Q: What does r2SCAN give for a neutral oxygen vacancy (V<sub>O</sub>) (site 3 of 5) in LaBSiO<sub>5</sub> (P3<sub>1</sub>, No. 144) (24-site supercell)?
A: The theoretical largest E<sub>g</sub> near the Fermi energy is 3.870 eV and the theoretical HOMO-LUMO gap is 3.870 eV.

Task: estimate the r2SCAN result for HfZrW<sub>2</sub>C<sub>4</sub> (C2/m, No. 12).
Answer: shortest interatomic distance d<sub>min</sub> 2.190 Å

Task: estimate the HSE06 result for a (10-10) film of Sr6RhSb2 (about 8 Å thick (on the ordered crystal's own axes)).
Answer: vacuum work function 2.58 eV

Q: What does HSE06+D3 give for a 2D sheet of InBr<sub>3</sub> (C2/m, No. 12) (3-layer slab)?
A: The cleaving energy is 0.13 J/m^2.